1. monoclinic HfO2 [P21/c], vacancy of Hf, net spin 0 μB at charge -2 and 1 μB at charge -3, in a metastable form at charge -3: HISS (remark: one charge is never the lowest (negative U); this method missed its lab check) E(-2/-3) - E_VBM 2.81 eV, E_CBM - E(-2/-3) 3.77 eV
2. ZnTe, Zr_Zn center: DD-RSH-CAM (remark: spin-orbit coupling matters here, and is left out; less sure for a partly filled d or f shell) E(+2/+1) - E_VBM 0.79 eV, E_CBM - E(+2/+1) 2.01 eV, E(+1/0) - E_VBM 1.45 eV, E_CBM - E(+1/0) 1.35 eV, E(0/-1) - E_VBM 2.24 eV, E_CBM - E(0/-1) 0.57 eV
3. anatase (TiO2), Sn_Ti center: r²SCAN with HSE06 band edges + a polaron self-interaction correction (remark: a charge may not be stable; the host's gap is unsure; the carriers probably lie mostly on the host's atoms) E(+1/0) - E_VBM 0.53 eV, E_CBM - E(+1/0) 3.11 eV
4. AlN, C_N–Li_Al complex, lowest formation energy configuration for each q: HSE (remark: not checked against measurements) E(-1/-2) - E_VBM 2.27 eV, d(ET − EV)/dp, -1/-2 level 8 meV/GPa, d(EC − ET)/dp, -1/-2 level 36 meV/GPa
5. bixbyite Sc2O3, P_i center: r²SCAN with HSE06 band edges (remark: a lower state may be missing; an unsure finite-size correction; the host's gap may be too narrow) E(+5/+3) - E_VBM 2.23 eV, E_CBM - E(+5/+3) 3.46 eV, E(+3/+1) - E_VBM 3.41 eV, E_CBM - E(+3/+1) 2.28 eV
6. HfSiO4 [I41/amd], Zn on Hf's site: DD-RSH-CAM E(0/-2) - E_VBM 2.31 eV, E_CBM - E(0/-2) 6.55 eV
7. N on O's site in amorphous Ga-Zn oxide (Ga:Zn = 1:5), at an O site originally bonded to Ga at 1.82 Å, Ga at 1.84 Å, Zn at 1.98 Å: HSE (remark: a learned potential made the glass; not checked against measurements, and a related check on crystals missed; one site in one model) E(+1/-1) - E_VBM 0.70 eV
8. alpha-AlF3 [R-3c], interstitial Ta: G0W0@r²SCAN + r²SCAN relaxation energies (remark: a lower state may be missing; spin-orbit coupling matters here, and is left out; less sure for a partly filled d or f shell; an unsure finite-size correction; the host's gap may be too narrow; not converged with the cell's size; not checked against measurements) E(+5/+4) - E_VBM 4.04 eV
9. indium atom replacing tin in a free-standing SnO monolayer: dielectric-dependent range-separated hybrid r²SCAN (remark: the defect holds the carrier little better than the perfect sheet does; an unsure charge correction; such values missed their lab check) E(-1/-2) - E_VBM 5.19 eV, E_CBM - E(-1/-2) 0.43 eV, absolute (-1/-2) transition level (vacuum level = 0) -1.87 eV
10. Si, C_Si–In_Si complex, lowest formation energy configuration for each q: HSE E(0/-1) - E_VBM 0.09 eV, d(ET − EV)/dp, 0/-1 level -4 meV/GPa, d(EC − ET)/dp, 0/-1 level -14 meV/GPa
11. baddeleyite (ZrO2), Zr_i center, lowest formation energy configuration for each q: DD-r²SCAN (remark: a doubtful state; not checked against measurements) E(+4/+3) - E_VBM 3.27 eV, d(ET − EV)/dp, +4/+3 level -8 meV/GPa, d(EC − ET)/dp, +4/+3 level 10 meV/GPa
12. ZnGaInO4 [P2/m], Hf_In–O_i complex, cations ordered, energetically most favourable configuration at each charge: HSE (remark: not checked against measurements) E(+2/+1) - E_VBM 0.57 eV, d(ET − EV)/dp, +2/+1 level -34 meV/GPa, d(EC − ET)/dp, +2/+1 level 57 meV/GPa
13. Fe_Hf in free-standing monolayer 1T-HfS2: dielectric-dependent range-separated hybrid r²SCAN (remark: such values missed their lab check) E(+1/0) - E_VBM 0.36 eV, E_CBM - E(+1/0) 2.70 eV, absolute (+1/0) transition level (vacuum level = 0) -7.14 eV, E(0/-1) - E_VBM 0.98 eV, E_CBM - E(0/-1) 2.07 eV, absolute (0/-1) transition level (vacuum level = 0) -6.51 eV
14. alpha-GeTe [R3m], B on Ge's site: HSE (remark: spin-orbit coupling matters here, and is left out; this method missed its lab check) E(+1/0) - E_VBM 0.44 eV, E_CBM - E(+1/0) 0.28 eV
15. wurtzite CdS, Si_S center: DD-RSH-CAM E(+4/+2) - E_VBM 1.17 eV, E_CBM - E(+4/+2) 1.64 eV, E(+2/0) - E_VBM 1.59 eV, E_CBM - E(+2/0) 1.22 eV, E(0/-1) - E_VBM 2.00 eV, E_CBM - E(0/-1) 0.81 eV
16. GaP, Mo_i center: DD-RSH-CAM (remark: a lower state may be missing; less sure for a partly filled d or f shell; this method missed its lab check) E(+2/+1) - E_VBM 0.55 eV, E_CBM - E(+2/+1) 1.76 eV, E(+1/0) - E_VBM 1.09 eV, E_CBM - E(+1/0) 1.22 eV
17. A-type La2O3, Cr_La center: DD-RSH-CAM (remark: less sure for a partly filled d or f shell; r2SCAN misplaces the host's 4f levels; the host's gap may be too wide; this method missed its lab check) E(0/-1) - E_VBM 3.57 eV, E_CBM - E(0/-1) 2.71 eV, E(-1/-3) - E_VBM 5.54 eV, E_CBM - E(-1/-3) 0.74 eV
18. vacancy of Se beside a vacancy of Se across the layer in free-standing monolayer SnSe (puckered): r²SCAN+rVV10 (remark: the same atoms are lower as another defect; an unsure charge correction; such values missed their lab check) E(-1/-2) - E_VBM 1.25 eV, E_CBM - E(-1/-2) 0.14 eV, absolute (-1/-2) transition level (vacuum level = 0) -3.40 eV
19. 4H-SiC [P63mc], F_C center, quasi-cubic (k) C site, total magnetic moment 1 μB for q = 0 and 0 μB for q = -1, metastable configuration for q = -1: DD-r²SCAN E(0/-1) - E_VBM 3.30 eV, E_CBM - E(0/-1) 0.20 eV
20. ordered Hf0.5Zr0.5O2 [Pc], W_Hf center, net spin moment: 2 μB for charge -2, 1 μB for charge -3: DD-r²SCAN (remark: one charge is never the lowest (negative U)) E(-2/-3) - E_VBM 5.50 eV, E_CBM - E(-2/-3) 0.83 eV
21. cristobalite-like GeSe2 [I-42d], Br_Se center: r²SCAN+rVV10 with HSE06 band edges (remark: this method missed its lab check) E(+1/-1) - E_VBM 1.35 eV, E_CBM - E(+1/-1) 1.02 eV
22. zinc-blende BP, F_P center: DD-RSH-CAM E(+1/0) - E_VBM 0.76 eV, E_CBM - E(+1/0) 1.20 eV, E(0/-1) - E_VBM 1.83 eV, E_CBM - E(0/-1) 0.12 eV
23. substitutional Nb on the W site with an adjacent H adatom in freestanding single-layer 2H-WS2: r²SCAN+rVV10 + spin-orbit coupling (remark: the same atoms are lower as another defect; such values missed their lab check) E(0/-1) - E_VBM 1.87 eV, E_CBM - E(0/-1) -0.16 eV, absolute (0/-1) transition level (vacuum level = 0) -3.86 eV
24. GeSi3 [P-4m2], Mg on Ge's site, an ordered alloy: DD-RSH-CAM (remark: a charge may not be stable; a less sure level; this method missed its lab check) E(0/-1) - E_VBM 0.56 eV, E_CBM - E(0/-1) 0.33 eV
25. substitutional N on the Se site in a freestanding puckered GeSe monolayer: HSE (remark: such values missed their lab check) E(+1/0) - E_VBM -0.05 eV, E_CBM - E(+1/0) 1.96 eV, absolute (+1/0) transition level (vacuum level = 0) -5.17 eV, E(0/-1) - E_VBM 0.52 eV, E_CBM - E(0/-1) 1.39 eV, absolute (0/-1) transition level (vacuum level = 0) -4.59 eV
26. Cu atom inserted into amorphous Si3N4, mean of per-cell minimum-energy sites: DD-PBE0 on r²SCAN geometries (remark: not checked against measurements; a learned potential made the glass; the guest binds to a flaw of the glass in some cells; a charge between them is left out, as it didn't stay on the guest) E(+1/-1) - E_VBM 2.90 eV
27. free-standing InSe monolayer with an Cu adatom: dielectric-dependent range-separated hybrid r²SCAN (remark: the same atoms are lower as another defect; such values missed their lab check) E(+1/0) - E_VBM 2.23 eV, E_CBM - E(+1/0) 0.95 eV, absolute (+1/0) transition level (vacuum level = 0) -4.72 eV, E(0/-1) - E_VBM 2.46 eV, E_CBM - E(0/-1) 0.72 eV, absolute (0/-1) transition level (vacuum level = 0) -4.49 eV
28. Mg atom inserted into amorphous GeO2, mean of per-cell minimum-energy sites: DD-PBE0 on r²SCAN geometries (remark: not checked against measurements; a learned potential made the glass; a charge between them is left out, as it didn't stay on the guest) E(+2/0) - E_VBM 4.70 eV
29. ferroelectric TaLiO3, Ru_Ta center: DD-RSH-CAM (remark: less sure for a partly filled d or f shell) E(-2/-3) - E_VBM 4.98 eV, E_CBM - E(-2/-3) 1.64 eV
30. CuAu-ordered GaAlAs2 [P-4m2], Cr on Ga's site, an ordered alloy: DD-RSH-CAM (remark: may be too deep; less sure for a partly filled d or f shell; this method missed its lab check) E(0/-1) - E_VBM 0.62 eV, E_CBM - E(0/-1) 1.41 eV
31. molybdenite (MoS2) [P63/mmc], Ta_i center: r²SCAN+rVV10 with HSE06 band edges (remark: a lower state may be missing; spin-orbit coupling matters here, and is left out; less sure for a partly filled d or f shell; a charge may not be stable) E(+3/+2) - E_VBM 0.25 eV, E_CBM - E(+3/+2) 1.23 eV
32. Si2CN4 [Aea2], Cl_N center, Wyckoff 8b site, 1-fold coordinated by C, mean neighbour distance 1.21 Å: DD-RSH-CAM E(+2/0) - E_VBM 1.31 eV, E_CBM - E(+2/0) 6.16 eV